When a surface Ru atom (bonded to 6 Al and 4 Ru, and to I of the adsorbate; 0.1 Å above the adsorbate-free surface's top heavy atom; one of 2 alike) beside intact adsorbed HI on pristine RuAl(110) (areal coverage of 1.00 per square nanometer) is calculated with RPBE ΔSCF on r²SCAN+rVV10 geometries (remark: its lab check passed, but had no case like this; at best metastable, as a reacted form is lower), the Ru 3d5/2 relative binding energy (substrate line set to zero) is -0.03 eV.